r²SCAN predicts that KTaF6 [R-3m] has a static dielectric constant of 6.9.

r2SCAN+D3(BJ)-ATM gives CdSiN2 [I-42d] a static dielectric constant of 10.9.

r²SCAN gives BaSr3Cl4I4 [I4mm] a static dielectric constant of 9.2.

r²SCAN gives MgGa2SeSTe2 [P1] a static dielectric constant of 9.5.

GGA-PBEsol predicts that Mg4InGaNb2N8 [Pm] has a static dielectric constant of 11.4.

GGA-PBEsol predicts that CsAuO2 [C2/m] (remark: doubtful) has a static dielectric constant of 8.6.

GGA-PBEsol predicts that SrTa2O6 [C2/m] (+1.2% shear strain between [100] and [010]) has a static dielectric constant of 13.0. Experiment gives unstrained SrTa2O6 (phase not stated) a static permittivity of 110.

r²SCAN predicts that InGaSTe2 [Cc] has a static dielectric constant of 11.4.

GGA-PBEsol gives CuAlCl4 [C2] (remark: doubtful: it relaxed to a cell whose proportions differ from the given one's by over 8%) a static dielectric constant of 4.5.

r²SCAN gives cubic BaZrO3 [Pm-3m] (-1% uniaxial strain along [001]) a static dielectric constant of 54.3. Experimentally, unstrained BaZrO3 (Pm-3m) has a static permittivity of 43 (ceramic, at 1 MHz).

GGA-PBEsol gives ZnGeO3 [P-1] (on the lattice of ZnTiO3) a static dielectric constant of 12.2.

r²SCAN gives HfNb2O7 [Pa-3] a static dielectric constant of 10.4.

r²SCAN predicts that Ba2LaNbO6 [R-3] (+1.6% biaxial strain in the (0001) plane, other dimensions held) has a static dielectric constant of 72.5. Experiment gives unstrained Ba2LaNbO6 (phase not stated) a static permittivity of 37.4 (ceramic, at 7.2 GHz).

GGA-PBEsol gives Cd2Zn2S3Se [Cmm2] (+1.2% uniaxial strain along [010]) (remark: doubtful) a static dielectric constant of 10.0.

r²SCAN predicts that Cd2Be2S3Se [R3m] has a static dielectric constant of 9.1.

r²SCAN predicts that Sr2GeO4 [Fddd] has a static dielectric constant of 8.4.

GGA-PBEsol gives CsRbLiGaH6 [P3m1] a static dielectric constant of 9.0.

r²SCAN gives SrLaAgSe3 [C2/m] a static dielectric constant of 15.8.

r²SCAN gives Sr2HgO2Br2 [C2/m] a static dielectric constant of 10.4.

r2SCAN+D3(BJ) gives BaGeAs2O8 [C2/m] a static dielectric constant of 9.7.

r²SCAN predicts that BiO2 [C2/c] (+1% uniaxial strain along [001]) has a static dielectric constant of 26.0.

GGA-PBEsol predicts that ScAgS2 [P3m1] has a static dielectric constant of 18.4.

GGA-PBEsol predicts that ZnSnF6 [R-3] (ε_biax = +1.5% in the (0001) plane) has a static dielectric constant of 6.2.

GGA-PBEsol gives Sc2S3 [P21/m] a static dielectric constant of 17.8.